{"compound": "Bi3SbTe6", "space_group": "R-3m", "system": "Cr_i, an ordered alloy", "method": "r2SCAN+rVV10", "shortest Cr–Te separation, defect charge +3 [Å]": 2.80, "shortest Cr–Te separation, defect charge +2 [Å]": 2.83, "shortest Cr–Te separation, defect charge +1 [Å]": 2.87}